compound & symmetry & system & method & remark & result \\
\hline
hydroxylated bixbyite In2O3(111), with 3.4 bridging OH per nm², after adsorbing 3.4 HCl per nm² & - & reaction HCl(g) → HCl(surface, split or whole), 1.78 nm² cell & r2SCAN+rVV10 & not checked against measurements; a rebuilt layer, which a real surface needn't reach & ΔE_r averaged over coverage from 0 to this value -1.75 eV; average reaction energy from 2.3 per nm² to this coverage -1.38 eV \\
heavily doped Si (Fd-3m) with As substituting for 0.463% of the host atoms (2.3×10²⁰ cm⁻³) & - & periodically doped with neutral impurities, r2SCAN cell parameters from before doping, excluding SOC & LAK on r2SCAN geometries & not checked against measurements & Fermi level relative to the conduction band minimum in the rigid-band model of the undoped host with the same number of electrons 0.115 eV; g(E_F) of the undoped host in the rigid-band model at equal electron concentration 3.2e+21 per eV per cm³ \\
Ru_1 on Cu(111) & - & unreacted with the surface & RPBE & the same calculation in r2SCAN+rVV10 missed its lab check & energy released on adsorbing a free atom from vacuum (positive if exothermic) 2.73 eV \\
*Ti(NH₂)Cl₃ + *H → *Ti(NH₂)Cl₂ + *HCl on the mixed N/Ti-terminated TiN(100) surface & - & - & harmonic transition-state theory on RPBE//rev-vdW-DF2 & freeing the products takes more than this barrier; only an estimate, as no saddle converged; a reactant or product has no intact minimum & common logarithm of the rate constant of the forward reaction in s⁻¹ per site, at 200 °C and unit coverages -7.3; common logarithm of the rate constant of the forward reaction in s⁻¹ per site, at 300 °C and unit coverages -3.6; common logarithm of the rate constant of the forward reaction in s⁻¹ per site, at 400 °C and unit coverages -0.9 \\
gas-phase reaction Rh(acac)(chd) + H2 → RhH(chd) + Hacac & - & acac: acetylacetonato, chd: 1,3-cyclohexadiene & ωB97M(2)//PBE0-D3(BJ) & not checked against measurements; the saddle lies below the separated products; oxidative addition wasn't searched & one-step enthalpic barrier at 298 K, measured from the isolated reactants 112.9 kJ mol⁻¹ \\
amorphous HfO2 between TaN(001) electrodes & - & Ta atom (bonded to 1 O at 2.15 Å and 5 N at 2.17 to 2.26 Å; in the electrode's outer plane) in a stack & PBEsol ΔSCF on r2SCAN geometries & atoms' shifts narrowly missed their lab check; one small model of the interface & Ta 4f binding energy relative to gas-phase TaF₅ (solid referenced to the Fermi level, gas to the vacuum level) -11.29 eV; Ta 4f core-level shift relative to the mean binding energy inside the electrode 0.05 eV; initial-state contribution to the Ta 4f core-level shift relative to the mean line inside the electrode 0.04 eV; Ta 4f BE shift due to final-state effects, relative to the mean BE inside the electrode 0.01 eV \\
BaRh2Ge2 & I4/mmm & r2SCAN structure & LAK & - & Sharvin conductance per unit area through the (001) plane 0.269 ×10¹⁵ S/m²; Sharvin conductance per unit area through the (100) plane 0.203 ×10¹⁵ S/m²; Sharvin conductance per unit area through the (110) plane 0.208 ×10¹⁵ S/m²; Sharvin conductance per unit area through the (101) plane 0.229 ×10¹⁵ S/m²; Sharvin conductance per unit area through the (111) plane 0.218 ×10¹⁵ S/m² \\
wurtzite-phase Al₀.₆₇Sc₀.₃₃N(0001) layer between two molybdenum (110) contacts held at the same potential & - & monodomain layer 8 cation planes thick, lower-fraction cation ordered into zigzag chains, abrupt junctions, bcc Mo strained to be commensurate with the layer & r2SCAN+rVV10 & this method missed its lab check; includes any change in the interface's bonding & switching-induced shift of the electron injection barrier (P away from minus toward the electrode) -0.37 eV; electron barrier change ΔΦ_n upon switching, scaled to the thick-film limit (polarization away from the electrode minus toward it) -0.36 eV; λ_eff -0.015 Å \\
monoclinic hafnia & - & As on the Hf site, net spin moment: 1 μB for charge -4, 0 μB for charge -5 & HISS & it has rearranged away from the named sites; one charge is never the lowest (negative U); an unsure charge correction; such values missed their lab check & relaxation energy in charge state -4, from the equilibrium geometry of charge state -5 0.93 eV; S_HR in charge state -4, from the geometry of charge state -5 37; 1D effective phonon energy ħΩ, charge -4, -4/-5 CCD 19 meV; relaxation energy in charge state -5, from the equilibrium geometry of charge state -4 0.92 eV; S_HR in charge state -5, from the geometry of charge state -4 36; 1D effective phonon energy ħΩ, charge -5, -4/-5 CCD 20 meV \\
dissociative electron capture by ReF to give Re + F⁻ in the gas phase & - & - & ωB97M-V//ωB97X-D3(BJ) & not checked against measurements; includes a large, rough spin-orbit shift; a ground state's spin is unsure & thermodynamic threshold (T = 0 K) 1.15 eV \\
free pair of neutral gallium and tantalum atoms & - & b = 0 trajectory on the lowest electronic state found, as a function of relative translational energy & scalar-relativistic CCSD(T) & not checked against measurements; lacks spin-orbit coupling, which matters here & r_min at 30 eV 1.388 Å; r_min at 100 eV 1.113 Å \\
clean W(110) & - & reaction C4H9* → C4H8 + H* at a full inhibitor layer of butanethiol (bound by BuSH → C4H9* + S* + ½ H2; 2.7 per nm²), surface cell area 1.48 nm² & r2SCAN+rVV10 & - & d_TS(C–H) of the bond cleaved in the reaction 1.60 Å; C-W interatomic distance at the TS geometry (min. of 4 bonds broken in the reaction) 2.28 Å; longest carbon–tungsten distance in the transition state among the 4 such bonds broken in the reaction 2.60 Å; lower bound on the imaginary frequency of the transition state 879 cm⁻¹; zero-point vibrational energy correction to the reaction barrier -0.14 eV \\